* Sr2AgAuAsPO8 (space group Amm2): PBEsol+D3(BJ) ΔH_mix relative to Sr2Ag2AsPO8 (Amm2) and Sr2Au2AsPO8 (Amm2) 4.631 meV per atom